betaII-FeLi<sub>2</sub>SiO<sub>4</sub>, Sb substituting for Fe (Sb<sub>Fe</sub>), 1/4 substitution
functional: hybrid DFT (HSE06)
remark: doubtful: the cell's symmetry or starting geometry may have kept it from a lower structure
theoretical occupied-unoccupied gap: 0.000 eV